compound	case	method	remark	result
amorphous In-Ga-Zn oxide (In:Ga:Zn = 1:3:6)	O atom (of a hydroxyl; neighbours Ga at 1.93 Å (which has 4 O), Zn at 2.09 Å (4 O); H at 0.971 Å; 0.97 Å from the defect) at interstitial H (charge +1; as a hydroxyl; nearest metals Ga at 2.5 Å, Zn at 2.6 Å, In at 3.0 Å, Zn at 3.0 Å and Zn at 3.1 Å)	HSE06 on r2SCAN geometries	such values missed their lab check; a learned potential made the glass	¹⁷O NMR quadrupolar coupling parameter C_Q -6.28 MHz; quadrupolar asymmetry 0.60
amorphous Ga-Zn-O with Ga:Zn = 1:1	O atom (bonded to 1 Ga and 2 Zn; 2.95 Å from the defect) at an O vacancy (charge 0; the missing O was bonded to 1 Ga and 2 Zn; nearest metals Ga at 1.5 Å, Zn at 1.6 Å, Zn at 1.7 Å, Zn at 3.5 Å and Zn at 3.6 Å)	r2SCAN	such values missed their lab check; a learned potential made the glass	¹⁷O NMR quadrupolar coupling parameter C_Q 5.39 MHz; quadrupolar asymmetry 0.68
amorphous In-Zn-O with In:Zn = 1:5	O atom (bonded to 1 In and 3 Zn; to 1 In and 2 Zn without the defect; 2.78 Å from the defect) at interstitial H (charge -1; as a hydroxyl; nearest metals Zn at 2.4 Å, Zn at 2.4 Å, Zn at 2.6 Å, Zn at 2.8 Å and In at 2.9 Å)	LAK on r2SCAN geometries	such values missed their lab check; a learned potential made the glass; it may ionize in a larger cell; metals trap two of the electrons, and in HSE06 such forms are almost never as stable as charge +1	¹⁷O NMR quadrupolar coupling parameter C_Q 2.55 MHz
amorphous In-Ga-Zn oxide (In:Ga:Zn = 1:1:4)	O atom (bonded to 1 In and 3 Zn; 2.82 Å from the defect) at an O vacancy with one H 4.2 Å away (charge -1; as H on metal; the missing O was bonded to 1 In and 3 Zn; the metals nearest to the vacant site are Ga at 1.5 Å, In at 1.8 Å, Zn at 2.5 Å, Zn at 2.6 Å and Zn at 3.3 Å)	HSE06 on r2SCAN geometries	such values missed their lab check; a learned potential made the glass; metals trap two of the electrons, and in HSE06 such forms are almost never as stable as charge +1	¹⁷O NMR quadrupolar coupling parameter C_Q -2.18 MHz
a-InGaZnO (In:Ga:Zn = 1:3:2)	O atom (bonded to 2 Ga and 1 Zn; 3.05 Å from the defect) at interstitial H (charge +1; as a hydroxyl; nearest metals Ga at 2.4 Å, Ga at 2.5 Å, Ga at 2.5 Å, Zn at 2.6 Å and In at 3.1 Å)	LAK on r2SCAN geometries	such values missed their lab check; a learned potential made the glass	¹⁷O NMR quadrupolar coupling parameter C_Q 5.31 MHz
amorphous In-Ga-O with In:Ga = 1:1	O atom (bonded to 3 In and 1 Ga; 3.54 Å from the defect) at an O vacancy (charge +2; the missing O was bonded to 1 In and 2 Ga; nearest metals Ga at 1.8 Å, Ga at 2.3 Å, In at 2.5 Å, In at 3.1 Å and In at 3.4 Å)	LAK on r2SCAN geometries	such values missed their lab check; a learned potential made the glass	¹⁷O NMR quadrupolar coupling parameter C_Q 2.65 MHz
amorphous In-Zn-O with In:Zn = 1:2	O atom (bonded to 1 In and 3 Zn; 3.24 Å from the defect) at interstitial H (charge -1; as H on metal; nearest metals Zn at 1.8 Å, In at 1.9 Å, In at 2.3 Å, Zn at 2.8 Å and Zn at 3.2 Å)	HSE06 on r2SCAN geometries	such values missed their lab check; a learned potential made the glass; usually not the lowest form at this charge; includes a lasting rearrangement of the glass	¹⁷O NMR quadrupolar coupling parameter C_Q -1.42 MHz
amorphous In-Ga-Zn oxide (In:Ga:Zn = 3:2:1)	O atom (bonded to 3 In and 1 Ga at 1.90 to 2.36 Å), defect-free, quenched sample 4	r2SCAN	such values missed their lab check; a learned potential made the glass	¹⁷O NMR quadrupolar coupling parameter C_Q -1.99 MHz; quadrupolar asymmetry 0.74
amorphous Ga-Zn oxide (Ga:Zn = 2:1)	O atom (bonded to 2 Ga and 1 Zn; 2.55 Å from the defect) at an O vacancy (charge +2; the missing O was bonded to 2 Ga and 1 Zn; nearest metals Ga at 2.1 Å, Zn at 2.1 Å, Ga at 2.5 Å, Zn at 2.8 Å and Ga at 3.1 Å)	LAK on r2SCAN geometries	such values missed their lab check; a learned potential made the glass; includes a lasting rearrangement of the glass	¹⁷O NMR quadrupolar coupling parameter C_Q 6.02 MHz
a-InGaZnO (In:Ga:Zn = 3:1:1)	O atom (bonded to 2 In, 1 Ga and 1 Zn; 3.57 Å from the defect) at interstitial H (charge -1; as a hydroxyl; nearest metals Zn at 2.6 Å, In at 2.9 Å, In at 2.9 Å, Ga at 3.0 Å and In at 3.1 Å)	r2SCAN	such values missed their lab check; a learned potential made the glass; it may ionize in a larger cell; metals trap two of the electrons, and in HSE06 such forms are almost never as stable as charge +1	¹⁷O NMR quadrupolar coupling parameter C_Q -2.29 MHz; quadrupolar asymmetry 0.23
amorphous In-Ga-O with In:Ga = 1:5	O atom (neighbours Ga at 1.84 Å (which has 4 O), Ga at 1.84 Å (4 O), Ga at 1.96 Å (5 O); 2.37 Å from the defect) at an O vacancy (charge +2; the missing O was bonded to 3 Ga; nearest metals Ga at 2.1 Å, Ga at 2.3 Å, Ga at 2.7 Å, Ga at 2.7 Å and Ga at 3.8 Å)	HSE06 on r2SCAN geometries	such values missed their lab check; a learned potential made the glass	¹⁷O NMR quadrupolar coupling parameter C_Q 4.92 MHz; quadrupolar asymmetry 0.46
amorphous Ga-Zn-O with Ga:Zn = 5:1	O atom (bonded to 3 Ga; 3.93 Å from the defect) at interstitial H (charge -1; as a hydroxyl; nearest metals Ga at 2.4 Å, Ga at 2.6 Å, Zn at 2.6 Å, Ga at 2.7 Å and Zn at 2.9 Å)	HSE06 on r2SCAN geometries	such values missed their lab check; a learned potential made the glass; metals trap two of the electrons; includes a lasting rearrangement of the glass	¹⁷O NMR quadrupolar coupling parameter C_Q 2.34 MHz
amorphous In-Ga-O with In:Ga = 1:2	O atom (bonded to 2 In and 2 Ga at 1.86 to 2.36 Å), sample 8, generated by quenching, no defect introduced	r2SCAN	such values missed their lab check; a learned potential made the glass	¹⁷O NMR quadrupolar coupling parameter C_Q -2.69 MHz; quadrupolar asymmetry 0.52
a-InGaZnO (In:Ga:Zn = 2:1:2)	O atom (bonded to 2 In and 1 Ga at 1.88 to 2.20 Å), sample 6, generated by quenching, no defect introduced	r2SCAN	such values missed their lab check; a learned potential made the glass	¹⁷O NMR quadrupolar coupling parameter C_Q 4.10 MHz; quadrupolar asymmetry 0.59
a-InGaZnO (In:Ga:Zn = 2:3:1)	O atom (bonded to 3 In and 1 Zn; 2.96 Å from the defect) at interstitial H (charge +1; as a hydroxyl; nearest metals Ga at 2.4 Å, Ga at 2.6 Å, In at 2.7 Å, Ga at 2.8 Å and Ga at 3.0 Å)	HSE06 on r2SCAN geometries	such values missed their lab check; a learned potential made the glass; the sign means little, as η is near 1	¹⁷O NMR quadrupolar coupling parameter C_Q 2.53 MHz
a-InGaZnO (In:Ga:Zn = 5:1:6)	O atom (bonded to 3 In; 2.82 Å from the defect) at an O vacancy holding one H (charge -1; as H on metal; the missing O was bonded to 2 In and 2 Zn; nearest metals Zn at 1.8 Å, In at 1.9 Å, In at 1.9 Å, Zn at 2.5 Å and Zn at 3.1 Å)	r2SCAN	such values missed their lab check; a learned potential made the glass; the structure isn't a minimum in HSE06; metals trap two of the electrons, and in HSE06 such forms are almost never as stable as charge +1; the sign means little, as η is near 1	¹⁷O NMR quadrupolar coupling parameter C_Q 3.22 MHz; quadrupolar asymmetry 0.97
amorphous In-Ga-O with In:Ga = 3:1	O atom (bonded to 3 In and 1 Ga at 1.88 to 2.30 Å), sample 8, generated by quenching, no defect introduced	r2SCAN	such values missed their lab check; a learned potential made the glass	¹⁷O NMR quadrupolar coupling parameter C_Q -2.37 MHz; quadrupolar asymmetry 0.44
amorphous Ga-Zn-O with Ga:Zn = 1:2	O atom (bonded to 2 Ga and 1 Zn; 3.54 Å from the defect) at interstitial H (charge -1; as a hydroxyl; nearest metals Zn at 2.4 Å, Zn at 2.6 Å, Zn at 2.6 Å, Zn at 2.6 Å and Zn at 2.7 Å)	HSE06 on r2SCAN geometries	such values missed their lab check; a learned potential made the glass; metals trap two of the electrons, and in HSE06 such forms are almost never as stable as charge +1; includes a lasting rearrangement of the glass	¹⁷O NMR quadrupolar coupling parameter C_Q 5.12 MHz
amorphous In-Ga-Zn oxide (In:Ga:Zn = 2:1:1)	O atom (bonded to 1 In, 2 Ga and 1 Zn at 1.86 to 2.14 Å), defect-free, quenched sample 8	HSE06 on r2SCAN geometries	such values missed their lab check; a learned potential made the glass	¹⁷O NMR quadrupolar coupling parameter C_Q 2.78 MHz
amorphous In-Zn-O with In:Zn = 5:1	O atom (bonded to 3 In; 3.48 Å from the defect) at interstitial H (charge +1; as a hydroxyl; nearest metals Zn at 2.4 Å, In at 2.7 Å, In at 2.8 Å, In at 3.0 Å and In at 3.5 Å)	r2SCAN	such values missed their lab check; a learned potential made the glass	¹⁷O NMR quadrupolar coupling parameter C_Q 3.39 MHz; quadrupolar asymmetry 0.58
Ga₂O₃ in the amorphous phase	O atom (neighbours Ga at 1.84 Å (which has 4 O), Ga at 1.89 Å (5 O), Ga at 1.97 Å (5 O); H at 2.25 Å; 2.24 Å from the defect) at interstitial H (charge -1; as H on metal; nearest metals Ga at 1.5 Å, Ga at 2.4 Å, Ga at 3.1 Å, Ga at 3.2 Å and Ga at 3.3 Å)	LAK on r2SCAN geometries	such values missed their lab check; a learned potential made the glass; usually not the lowest form at this charge	¹⁷O NMR quadrupolar coupling parameter C_Q 4.56 MHz; quadrupolar asymmetry 0.52
amorphous In-Zn-O with In:Zn = 2:1	O atom (bonded to 4 In; 2.67 Å from the defect) at an O vacancy holding one H (charge -1; as H on metal; the missing O was bonded to 3 In and 1 Zn; nearest metals In at 1.9 Å, In at 2.1 Å, In at 2.6 Å, Zn at 2.7 Å and In at 2.9 Å)	r2SCAN	such values missed their lab check; a learned potential made the glass; it may ionize in a larger cell; metals trap two of the electrons, and in HSE06 such forms are almost never as stable as charge +1	¹⁷O NMR quadrupolar coupling parameter C_Q -1.38 MHz; quadrupolar asymmetry 0.32
amorphous Ga-Zn oxide (Ga:Zn = 1:5)	O atom (bonded to 2 Ga and 1 Zn; 3.59 Å from the defect) at interstitial H (charge +1; as a hydroxyl; nearest metals Ga at 2.4 Å, Zn at 2.4 Å, Zn at 2.5 Å, Ga at 2.6 Å and Zn at 2.7 Å)	r2SCAN	such values missed their lab check; a learned potential made the glass	¹⁷O NMR quadrupolar coupling parameter C_Q 5.14 MHz; quadrupolar asymmetry 0.63
amorphous In-Zn oxide (In:Zn = 1:1)	O atom (bonded to 2 In and 1 Zn; 3.49 Å from the defect) at interstitial H (charge -1; as H on metal; nearest metals Zn at 1.6 Å, Zn at 1.6 Å, In at 2.9 Å, In at 2.9 Å and In at 3.2 Å)	r2SCAN	such values missed their lab check; a learned potential made the glass; usually not the lowest form at this charge; includes a lasting rearrangement of the glass	¹⁷O NMR quadrupolar coupling parameter C_Q 5.49 MHz; quadrupolar asymmetry 0.40